Computed values

PBEsol predicts that AsB in F-43m, No. 216 (under a constant hydrostatic tension of 2 GPa, in tension along [100], other stresses relaxed, stress and strain counted from the hydrostatic state) (remark: not checked against measurements) has a tensile σ_ideal (first true-stress peak) of 48.1 GPa and a nominal tensile strain at the stress maximum of 30 %.

r2SCAN gives OZn in P63mc, No. 186 (wurtzite structure, in hydrostatic tension) a Zn-O bond length (most elongated bond) at an average linear strain of 0% of 1.982 Å, a Zn-O bond length (most elongated bond) at an average linear strain of 0.8% of 1.998 Å, a Zn-O bond length (most elongated bond) at an average linear strain of 2% of 2.021 Å, a Zn-O bond length (most elongated bond) at an average linear strain of 4% of 2.061 Å, a Zn-O bond length (most elongated bond) at an average linear strain of 6% of 2.100 Å and a Zn-O bond length (most elongated bond) at an average linear strain of 8% of 2.140 Å.